DFT-r2SCAN gives the (0 0 1) surface plane of BiScO₄ [No. 13] (a half layer of O termination above a half layer of O and BiSc) a surface energy per unit area of 1.10 J m⁻².
r2SCAN+rVV10 predicts that the (1 0 0) surface plane of In₇AlSb₈ [No. 216] (a half layer of In termination above 4 Sb) has a surface energy per unit area of 0.69 J m⁻².
r2SCAN+rVV10 gives the (112̄0) surface plane of wurtzite ZnTe (ZnTe termination above ZnTe) a surface energy per unit area of 0.40 J m⁻². Experiment gives ZnTe (F-43m) a surface energy of 0.56 J/m² ((110) face, fracture energy, fracture experiments).
DFT-r2SCAN gives the (0 1 0) surface plane of LiYW₂O₈ [No. 13] (4 O termination above Y) a surface energy per unit area of 0.48 J m⁻².